1. GaN (gallium(III) nitride), Nb at the Ga position (NbGa), charge +1, spin 1/2, about C1 symmetry, nucleus: Ga with 4 N at 1.93 to 1.97 Å, 3.18 Å from the atom with the most spin: DD-PBE0 on HSE06 geometries (remark: the isotropic part lacks core polarization) A<sub>iso</sub>(⁶⁹Ga) 113 MHz, ⁶⁹Ga anisotropic hyperfine parameter b (A∥ = a + 2b) 3.62 MHz